{"formula": "(CO2)(TeF6)", "sg": "R-3", "xc": "r²SCAN+rVV10", "E_ST (hole) [eV]": 0.39, "single-particle level of the hole polaron measured from the VBM [eV]": 0.74}
{"formula": "Rb2CaCdF6", "sg": "Pmc21", "xc": "r2SCAN", "E_ST (hole) [eV]": 0.77, "single-particle level of the hole polaron measured from the VBM [eV]": 2.01, "energy barrier for small-polaron hopping of holes [eV]": 0.09}
{"formula": "Ge2WO2F6", "sg": "Pc", "xc": "r²SCAN+rVV10", "E_ST (hole) [eV]": 1.39, "single-particle level of the hole polaron measured from the VBM [eV]": 3.05}
{"formula": "cubic perovskite rubidium magnesium fluoride", "sg": "Pm-3m", "xc": "r2SCAN", "E_ST (hole) [eV]": 1.31, "single-particle level of the hole polaron measured from the VBM [eV]": 4.02, "energy barrier for small-polaron hopping of holes [eV]": 0.12}
{"formula": "Li29Zn2O(CN2)15(NH2)", "sg": "Cm", "xc": "r2SCAN", "E_ST (hole) [eV]": 1.07, "single-particle level of the hole polaron measured from the VBM [eV]": 2.49}
{"formula": "YAl(BO3)2", "sg": "R-3", "xc": "r2SCAN", "E_ST (hole) [eV]": 0.95, "single-particle level of the hole polaron measured from the VBM [eV]": 2.39}
{"formula": "cubic aluminium fluoride", "xc": "r2SCAN", "E_ST (hole) [eV]": 1.37, "single-particle level of the hole polaron measured from the VBM [eV]": 3.48}
{"formula": "Ga2SiO5", "sg": "Pnnm", "xc": "r2SCAN", "E_ST (hole) [eV]": 0.99, "single-particle level of the hole polaron measured from the VBM [eV]": 2.24}
{"formula": "Sm(SeO4)(OH)", "sg": "P-1", "xc": "r²SCAN+rVV10", "E_ST (hole) [eV]": 1.16, "single-particle level of the hole polaron measured from the VBM [eV]": 2.54}
{"formula": "K4Zn2OS3", "sg": "Cm", "xc": "r2SCAN", "E_ST (hole) [eV]": 0.48, "single-particle level of the hole polaron measured from the VBM [eV]": 1.49}
{"formula": "AsS3", "sg": "I213", "xc": "r²SCAN+rVV10", "remark": "no self-trapped carrier was found", "E_ST (hole) [eV]": 0.00}
{"formula": "Cu3Al7O12", "sg": "P-31m", "xc": "r2SCAN", "remark": "no self-trapped carrier was found", "E_ST (hole) [eV]": 0.00}
{"formula": "Rb2KGaO(O2)2", "sg": "P-1", "xc": "r2SCAN", "E_ST (hole) [eV]": 1.25, "single-particle level of the hole polaron measured from the VBM [eV]": 2.72}
{"formula": "Tl2MoO4 (thallium(I) molybdate)", "sg": "C2", "xc": "r²SCAN+rVV10", "E_ST (hole) [eV]": 0.54, "single-particle level of the hole polaron measured from the VBM [eV]": 1.61}
{"formula": "LaGeO2N", "sg": "C2/c", "xc": "r²SCAN+rVV10", "E_ST (hole) [eV]": 0.48, "single-particle level of the hole polaron measured from the VBM [eV]": 1.24}
{"formula": "monazite-type lanthanum vanadate", "xc": "r2SCAN", "E_ST (hole) [eV]": 0.48, "single-particle level of the hole polaron measured from the VBM [eV]": 1.66}